orthorhombic FeAu$_{4}$Cu$_{3}$ (space group #47) by PBEsol (remark: without LO-TO splitting) -> ω$_{max}$(Γ) 222 cm-1
tetragonal Si$_{3}$Ge$_{7}$ (space group #119) by GFN1-xTB (tight binding) -> V/N 23.5 Å³ per atom
PtCuGaMg (space group F-43m) by HSE06 -> min. optical phonon freq. at Γ (imag. as negative) 92.62 cm-1
monoclinic TiCo$_{2}$PdSi$_{4}$ (space group #6) by SevenNet-0 (machine-learned potential) (remark: without LO-TO splitting) -> ω$_{max}$(Γ) 433 cm-1
trigonal Ga$_{3}$Al$_{3}$As$_{2}$Sb$_{4}$ (space group #156), -0.8% biaxial strain in the (10-10) plane by optPBE-vdW -> V/N 28.1 Å³ per atom
tetragonal CsReO$_{4}$ (space group #141) by PBEsol -> min. optical phonon freq. at Γ (imag. as negative) -57.44 cm-1, one-third of the trace of the high-frequency dielectric tensor 2.664, n$_{avg}$ (long-wavelength limit, mean over directions) 1.632, birefringence Δn (n$_{e}$ − n$_{o}$) -0.004
orthorhombic MnCo$_{3}$Al$_{2}$ (space group #65), at 8 GPa by r2SCAN -> average DOS within approximately ±0.2 eV of the Fermi level 0.425 states/eV per atom, spin polarization around the Fermi energy 50.81 %, highest spin moment of any atom 2.873 μ_B
tetragonal ZrSnSe$_{2}$S$_{2}$ (space group #81), +2.4% biaxial strain in the (110) plane, other dimensions held by PBEsol (remark: doubtful) -> harmonic mean of the directional hole effective masses 1.510 m_0